{"formula": "low-density amorphous InGaZnO4 (4.75 g/cm³)", "case": "O atom (bonded to 3 In; 2.98 Å from the defect) at an O vacancy holding one H (charge -1; as H on metal; the missing O was bonded to 3 In; nearest metals In at 2.0 Å, In at 2.6 Å, In at 2.9 Å, Zn at 3.1 Å and In at 3.6 Å)", "xc": "HSE06 on r2SCAN geometries", "remark": "such values missed their lab check; a learned potential made the glass; metals trap two of the electrons, and in HSE06 such forms are almost never as stable as charge +1", "quadrupole coupling C_Q of ¹⁷O [MHz]": 4.54}